When HCOO adsorbed on Rh(211) precovered with 1.7 (Cp) per nm² (1.78 nm² cell) is calculated with r2SCAN+rVV10//rev-vdW-DF2 (remark: the same calculation in rev-vdW-DF2 missed its lab check on clean surfaces; the search may have missed a lower arrangement of the layer; the slab's lower magnetic state isn't used; the clean surface's cell may differ in width), the change in adsorption energy relative to the clean surface (positive = weaker binding) is -0.06 eV.
We ran RPBE//rev-vdW-DF2 on SiHCl3 on Co/Si-terminated CoSi(100) with 4.3 preadsorbed PF3 per nm² (A = 1.17 nm²) (remark: the same calculation in rev-vdW-DF2 missed its lab check on clean surfaces; an adsorbed state may be short-lived; a pose with a barely broken bond is lower; it may split as it lands; it binds differently on the clean surface) and found that its change in adsorption energy relative to the clean surface (positive = weaker binding) is 0.37 eV.
When chd adsorbed on Ir(111) precovered with 3.1 acac per nm² (1.61 nm² cell, acac: acetylacetonate, chd: 1,3-cyclohexadiene) is calculated with RPBE//rev-vdW-DF2 (remark: the same calculation in rev-vdW-DF2 missed its lab check on clean surfaces; the layer has a lower arrangement that the search missed; the search may have missed a lower arrangement of the layer; the clean surface's cell may differ in width; it binds differently on the clean surface), the change in adsorption energy relative to the clean surface (positive = weaker binding) is 1.18 eV.
When H atom adsorbed on Mo(321) at a C6H6 precoverage of 1.8 nm⁻² (A = 1.67 nm²) is calculated with r2SCAN+rVV10//rev-vdW-DF2 (remark: the same calculation in rev-vdW-DF2 missed its lab check on clean surfaces; the clean surface's cell may differ in width), the change in adsorption energy relative to the clean surface (positive = weaker binding) is 0.07 eV.
When N2H4 adsorbed at Ru(0001) with 1.9 nm⁻² of pre-adsorbed chd (1.59 nm² cell, chd: 1,3-cyclohexadiene) is calculated with r2SCAN+rVV10//rev-vdW-DF2 (remark: the same calculation in rev-vdW-DF2 missed its lab check on clean surfaces; the clean surface's cell may differ in width), the change in adsorption energy relative to the clean surface (positive = weaker binding) is 0.68 eV.